Computed values

When SnScSbTe4 [R3m, #160] (+2% strain along [0001], no Poisson relaxation) is calculated with SCAN+rVV10, the energy relative to the unstrained cell is 1.852 meV/atom and the uniaxial stress, positive in tension is 0.793 GPa.
When TiO2-II (sheared by +3.6% between the [001] and [100] axes) is calculated with rigid-ion Morse (force field), the energy relative to the unstrained cell is 5.603 meV/atom and the shear stress is 4.793 GPa.
When TaZr3C2N2 [R-3m, #166] (biaxial ε∥ = -3%, (0001) plane) is calculated with PET-OMat-S (machine-learned potential), the energy relative to the unstrained cell is 32.61 meV/atom and the mean in-plane stress, positive in tension is -15.02 GPa.
We ran DFT (PBEsol) on RhBa4AsBrCl [P2/m, #10] (+2% strain along [010], no Poisson relaxation) and found that its energy relative to the unstrained cell is 2.286 meV/atom and its uniaxial stress, positive in tension is 1.049 GPa.
When hexagonal ZrO (sheared by +3.6% between the [0001] and [1-100] axes) is calculated with PET-OMat-S (machine-learned potential), the energy relative to the unstrained cell is 7.809 meV/atom and the shear stress is 5.222 GPa.
We ran DFT (PBEsol) on Al5Ga2P4Sb3 [R3m, #160] (biaxial ε∥ = +4.5%, (11-20) plane) and found that its energy relative to the unstrained cell is 39.65 meV/atom and its mean in-plane stress, positive in tension is 5.645 GPa.
When gamma-Sr2GeSe4 (biaxial ε∥ = -2.25%, (001) plane) is calculated with PET-OMAD-S (machine-learned potential), the energy relative to the unstrained cell is 4.160 meV/atom and the mean in-plane stress, positive in tension is -1.077 GPa.
When MgGeO3 ilmenite (uniaxial strain ε = -3% along [0001]) is calculated with WC, the energy relative to the unstrained cell is 7.001 meV/atom and the uniaxial stress, positive in tension is -7.471 GPa.
When Ag2CuC3N3S3 [Cm, #8] (biaxial ε∥ = +1.2%, (001) plane) is calculated with PET-OMAD-S (machine-learned potential), the energy relative to the unstrained cell is 0.933 meV/atom and the mean in-plane stress, positive in tension is 0.598 GPa.
We ran rigid-ion Morse (force field) on K2NiF4-type Ca2SiO4 [I4/mmm] (-1% biaxial strain in the (100) plane) and found that its energy relative to the unstrained cell is 1.633 meV/atom and its mean in-plane stress, positive in tension is -2.402 GPa.
When Cs2K2Mg4SbAs3 [I4mm] (-0.75% biaxial strain in the (001) plane) is calculated with mBEEF, the energy relative to the unstrained cell is 0.655 meV/atom and the mean in-plane stress, positive in tension is -0.426 GPa.
We ran CHGNet 0.3.0 (machine-learned potential) on Lu4PbBaO8 [Amm2, #38] (biaxial ε∥ = -1.5%, (001) plane) and found that its energy relative to the unstrained cell is 3.665 meV/atom and its mean in-plane stress, positive in tension is -2.628 GPa.
We ran r2SCAN+rVV10 on MoO3-II [P21/m] (+0.75% uniaxial strain along [001]) and found that its energy relative to the unstrained cell is 0.080 meV/atom and its uniaxial stress, positive in tension is 0.192 GPa.
When Al5P4Sb [R3m] (+1% biaxial strain in the (0001) plane) is calculated with r2SCAN meta-GGA, the energy relative to the unstrained cell is 2.423 meV/atom and the mean in-plane stress, positive in tension is 1.739 GPa.
We ran r2SCAN meta-GGA on RbScTe2 [P63/mmc] (+1.6% biaxial strain in the (0001) plane, other dimensions held) and found that its energy relative to the unstrained cell is 4.130 meV/atom and its mean in-plane stress, positive in tension is 1.167 GPa.
We ran DFT (PBEsol) on ordered AlP0.25As0.5Sb0.25 [P-42m, #111] (+2.4% strain along [110], no Poisson relaxation) and found that its energy relative to the unstrained cell is 5.086 meV/atom and its uniaxial stress, positive in tension is 2.865 GPa.
We ran optB88-vdW on 3R graphite (C) (sheared by +2.25% between the [1-100] and [11-20] axes) and found that its energy relative to the unstrained cell is 6.117 meV/atom and its shear stress is 9.943 GPa.
When PdLa2Si3 [Pmm2, #25] (biaxial ε∥ = +1%, (001) plane) is calculated with PET-MAD-S 1.6 (machine-learned potential), the energy relative to the unstrained cell is 1.574 meV/atom and the mean in-plane stress, positive in tension is 1.127 GPa.
When ZrAg3KSe4 [P-43m, #215] (uniaxial strain ε = -0.8% along [110]) is calculated with PET-OMat-S (machine-learned potential), the energy relative to the unstrained cell is -0.010 meV/atom and the uniaxial stress, positive in tension is -0.022 GPa.
When MoSrF6 [I4/m, #87] (uniaxial strain ε = +1% along [110]) is calculated with MACE-MPA-0 (machine-learned potential) (remark: doubtful), the energy relative to the unstrained cell is 0.766 meV/atom and the uniaxial stress, positive in tension is 1.090 GPa.
When MgTe [R-3m, #166] (+2% strain along [11-20], no Poisson relaxation) is calculated with r2SCAN+D3(BJ), the energy relative to the unstrained cell is 2.270 meV/atom and the uniaxial stress, positive in tension is 1.095 GPa.
We ran rVV10 on W3Se2Te4 [P-6m2, #187] (uniaxial strain ε = -2.4% along [0001]) and found that its energy relative to the unstrained cell is 2.604 meV/atom and its uniaxial stress, positive in tension is -1.447 GPa.
We ran PET-MAD-S 1.6+D3(BJ) (machine-learned potential) on Rb4SSe [P4/mmm] (+1% biaxial strain in the (001) plane, other dimensions held) and found that its energy relative to the unstrained cell is 1.000 meV/atom and its mean in-plane stress, positive in tension is 0.388 GPa.
We ran rVV10 on ordered Sn0.5Ge0.5Se2 [C2/m, #12] (biaxial ε∥ = +0.75%, (100) plane) and found that its energy relative to the unstrained cell is 0.815 meV/atom and its mean in-plane stress, positive in tension is 0.680 GPa.